Simulation summary

CuFe4NiO8 (C2/m), Mn substituting for Fe (4-fold site), 12.5% Mn / DFT-r2SCAN (remark: doubtful) / lattice parameter a 10.23 Å / lattice parameter b 5.945 Å / lattice parameter c 5.915 Å / average distance from the impurity site to the 4 nearest atoms 1.933 Å / change in average atomic volume -0.136 %
Fe1 Nb1 O6 Sr2 (P21/c) / DFT-HSE06 (remark: not the ground state) / maximum local spin moment 4.189 μB
double perovskite La2ZnTiO6, (0 1 0)-oriented surface, t_film = 8.4 Å / BEEF-vdW (remark: doubtful: it includes the strain energy of another functional's geometry) / specific surface energy 0.97 J/m²
hexagonal HgO, Ir on the Hg site, 8.33% Ir-doped / DD-r²SCANH / theoretical electronic gap between occupied and empty levels 0.784 eV / net μ_spin per cell 1 μB / maximum local spin moment 0.592 μB
ordered InAs0.875Sb0.125 (P-4m2), Si on the In site (next to 3 As and 1 Sb), sublattice concentration 1/16 / SG4 (remark: doubtful: it includes the strain energy of another functional's geometry) / energy of substitution 0.97 eV
Pt5 Sn1 (C2/m), (1 0 0)-oriented surface, t_film = 8.3 Å / HISS / density of states within about 0.2 eV of the Fermi energy 0.612 states/eV per atom
Cd2 Hg1 S4 Zn1 (P-4m2) / DFT-HSE06 / theoretical largest energy gap near the Fermi level 1.738 eV / theoretical electronic gap between occupied and empty levels 1.738 eV
In2 Mg5 Sr1 (Immm), (0 1 0)-oriented surface, t_film = 13.0 Å / r²SCAN+D3(BJ) / WF 3.50 eV
ThCdNAs (R-3m), neutral Cd vacancy, 32-atom cell / DFT-r2SCAN / theoretical largest energy gap near the Fermi level 0.786 eV / theoretical electronic gap between occupied and empty levels 0.000 eV
CdSb6S8I4 (P-1), neutral Sb vacancy (site 3 of 3), 38-atom cell, from the pure elements / DFT-PBEsol (remark: doubtful: this method may have relaxed the cell to another structure than the given one) / E_form 3.44 eV
ordered Sn0.3125Ge0.375Si0.3125 (P3m1) / DFT-HSE06 / density of states within about 0.4 eV of the Fermi energy 0.085 states/eV per atom
Ca5 Mg1 Zn2 (Fmmm), neutral Zn-on-Mg antisite, 32 atoms per supercell, pure elements as reference / DFT-HSE06 (remark: doubtful: it includes the strain energy of another functional's geometry) / E_form -0.31 eV
Co2 Mn1 Ta1 (Fm-3m) / r²SCAN+rVV10 / density of states within about 0.4 eV of the Fermi energy 0.427 states/eV per atom / spin polarization around the Fermi energy 73.80 % / maximum local spin moment 3.622 μB
Ag1 Cu2 (Fd-3m), neutral Cu-on-Ag antisite, supercell size: 48 atoms / DFT-PBEsol / density of states within about 0.4 eV of the Fermi energy 0.299 states/eV per atom
Cu1 Ga1 Zr1 (Pnma) / DFT-r2SCAN / volume 16.4 Å^3/atom
ordered Hg0.6Zn0.4Te (Imm2), (1 0 0)-oriented surface, t_film = 8.9 Å / r²SCAN+D4 / CBM depth below vacuum 3.96 eV